Simulation summary

Compound  System  Functional  Remark  Molecular adsorption energy (negative if bound) [eV]
methylated amorphous SiO2 (a model of SiOCH), with 2.8 Si-CH3 and 1.4 OH per nm²  N,N-dimethylaniline adsorbed, 1.45 nm² cell  ωB97M-V//r2SCAN+rVV10  not checked against measurements; one patch of a glass that a learned potential made; the slab may have a lower form  -0.98